Computed values

r²SCAN gives gittinsite (CaZrSi₂O₇) a Hill-averaged shear modulus GH of 65.67 GPa, a Young's modulus E in the Hill approximation of 171.6 GPa, a Poisson's ratio (Voigt–Reuss–Hill average) of 0.306, a polycrystalline longitudinal sound velocity of 8.054 km/s, an aggregate shear-wave velocity VS of 4.255 km/s and a Debye temperature ΘD from the average sound velocity of 610.8 K.

PET-OMat-S (machine-learned potential) predicts that intermetallic Pd₂CoNiSn₈ (space group I4/mmm) has a Hill-averaged shear modulus GH of 16.07 GPa, a Young's modulus E in the Hill approximation of 44.97 GPa, a maximum zone-centre vibrational frequency of the computational cell of 163.9 cm^-1, an E_mix (ref. PdNiSn₄ and PdCoSn₄, both P4/mmm) of -2.825 meV atom⁻¹, a Poisson's ratio (Voigt–Reuss–Hill average) of 0.399 and a polycrystalline longitudinal sound velocity of 3.445 km/s.

GGA-PBEsol predicts that Cs₂PdH₆ (cesium palladium hydride) (space group Fm-3m) has a Hill-averaged shear modulus GH of 5.55 GPa, a Young's modulus E in the Hill approximation of 14.66 GPa, a c11 of 20.86 GPa, a c12 of 9.91 GPa, a c44 of 5.61 GPa and a Poisson's ratio (Voigt–Reuss–Hill average) of 0.320.

PET-OMat-S (machine-learned potential) gives PtGeSb (space group P2₁/c) a Hill-averaged shear modulus GH of 47.97 GPa, a Young's modulus E in the Hill approximation of 125.3 GPa, a Poisson's ratio (Voigt–Reuss–Hill average) of 0.306, a polycrystalline longitudinal sound velocity of 4.097 km/s, an aggregate shear-wave velocity VS of 2.167 km/s and a Debye temperature ΘD from the average sound velocity of 261.0 K.

GGA-PBEsol gives LaScNiS₃ (lanthanum scandium nickel sulfide) (space group P2₁/m) a Hill-averaged shear modulus GH of 47.78 GPa, a Young's modulus E in the Hill approximation of 121.3 GPa, a Poisson's ratio (Voigt–Reuss–Hill average) of 0.269, a polycrystalline longitudinal sound velocity of 5.539 km/s, an aggregate shear-wave velocity VS of 3.112 km/s and a Debye temperature ΘD from the average sound velocity of 386.4 K.

EAM (force field) gives intermetallic TiAgAl₂ (space group I-4m2) (remark: doubtful: it relaxed to a cell whose proportions differ from the given one's by over 8%) a Hill-averaged shear modulus GH of 20.32 GPa, a Young's modulus E in the Hill approximation of 56.29 GPa, a c11 of 97.55 GPa, a c12 of 76.08 GPa, a c13 of 72.95 GPa and a c33 of 96.00 GPa.

rev-vdW-DF2 predicts that Mg₄TeSeCl₄ (space group C2/m) has a Hill-averaged shear modulus GH of 16.69 GPa, a Young's modulus E in the Hill approximation of 41.83 GPa, a maximum zone-centre vibrational frequency of the computational cell of 347.2 cm^-1, an E_mix (ref. Mg₂TeCl₂ and Mg₂SeCl₂, both P-3m1) of 13.11 meV atom⁻¹ and a Poisson's ratio (Voigt–Reuss–Hill average) of 0.253.

PET-OMAD-S (machine-learned potential) predicts that Cu₂In₅GaP₄S₄ (space group I-42m) has a Hill-averaged shear modulus GH of 28.13 GPa, a Young's modulus E in the Hill approximation of 74.34 GPa, a maximum zone-centre vibrational frequency of the computational cell of 345.9 cm^-1, an E_mix (ref. CuIn₃P₂S₂ and CuGa₃P₂S₂, both P-4m2) of 1.368 meV atom⁻¹, a Poisson's ratio (Voigt–Reuss–Hill average) of 0.321 and a polycrystalline longitudinal sound velocity of 4.744 km/s.